| Compound | Symmetry | System | Theory | Remark | Result |
|---|---|---|---|---|---|
| Sc₂GaInN₄ | P3m1 | Sn incorporated on the Ga sublattice, substitution level 1/4 | SCAN | doubtful: it includes the strain energy of another functional's geometry | ΔE_sub 1.78 eV |
| W2ReS5Se | - | sheet | WC | doubtful | work function Φ 4.03 eV |